Calculations on SrFeSnP3O12 in R-3 with r²SCAN+U yield a maximum spin moment within an atomic sphere of 4.08 μB. Calculations on Zn5LiF12 in Cmmm with DFT (r2SCAN) yield an avg. Bader charge (Li) of 0.93 e, an avg. Bader charge (Zn) of 1.59 e and an avg. Bader charge (F) of -0.74 e. Calculations on Au4CuTi in Pmmm with DFT (r2SCAN) yield an elastic constant C11 of 171 GPa, an elastic constant C12 of 142 GPa, an elastic constant C13 of 133 GPa, an elastic constant C22 of 170 GPa, an elastic constant C23 of 150 GPa and an elastic constant C33 of 186 GPa. Calculations on Sr2ZrVO6 in Pnma with r²SCAN+U yield a Zr 4d orbital occupancy per atom of 1.9, a VBM-referenced center of mass of the occupied Zr 4d partial DOS of -4.38 eV, a V 3d orbital occupancy per atom of 2.9, a VBM-referenced center of mass of the occupied V 3d partial DOS of -3.67 eV, an O 2p orbital occupancy per atom of 5.1 and a VBM-referenced center of mass of the occupied O 2p partial DOS of -3.38 eV. Calculations on NpAg2Cs2Te4 in C2/m with r²SCAN+rVV10 yield a magnetic moment of 0.00 Bohr magnetons per atom. Calculations on FeRb3O3 in C2/m with r²SCAN+U shifted to the HSE06 gap yield a static refractive index n(0) of 1.76, a high-frequency dielectric constant of 3.09, a refractive index n (λ = 589 nm) of 1.80, an optical birefringence (λ → ∞) of 0.091, a double refraction for 589 nm light of 0.110 and an Abbe value of 24. Calculations on NbMg14Sb in P-6m2 with DFT (r2SCAN) yield an avg. Bader charge (Mg) of 0.65 e, an avg. Bader charge (Nb) of -6.10 e and an avg. Bader charge (Sb) of -2.72 e. Calculations on Ag5CuLa6 in Cmmm with DFT (r2SCAN) yield an unscreened Drude plasma frequency ħω_p of 4.44 eV, a minimum principal-axis bare plasma energy ħω_p,min of 4.28 eV, a lowest plasmon excitation energy of 10.65 eV, a Q_LSP (−ε′/ε″) at 633 nm of 0.26, a solar absorptance of an opaque sample of 41 % and a visible light transmittance of a 10 nm film of 33 %. With DFT (r2SCAN), we obtain for C15H12BF4N3O in P-1 a r2SCAN-calculated gap in the absence of spin-orbit effects of 2.07 eV. Calculations on InYTe2 in R3m with r²SCAN+rVV10 yield a bulk modulus B of 33 GPa. With DFT (r2SCAN), we obtain for ThCe2Si6 in P6/mmm a density of states at the Fermi level with spin-orbit coupling of 0.68 per eV per atom. With DFT (r2SCAN), we obtain for WLaC2 in Pnma a Drude plasma frequency of 2.79 eV, a root-mean-square Fermi velocity of 4.04 ×10⁵ m/s, a ρ0 × λ of 27.8 ×10⁻¹⁶ Ω m², a lowest free-carrier plasma energy of 2.41 eV, a maximum plasma frequency of 3.02 eV and a ρ × λ (best axis) of 22.8 ×10⁻¹⁶ Ω m².